Simulation summary

TiMnO$_4$ (P2$_1$/c, monoclinic), -1% biaxial strain parallel to (001) by PBEsol+DMFT → largest long-lived d-shell local moment in the paramagnetic state 2.925 μB, largest instantaneous d-shell magnetic moment 3.130 μB
Ta3HgN (Cmcm) by HSE06 → calculated band gap E$_g$ 0.00 eV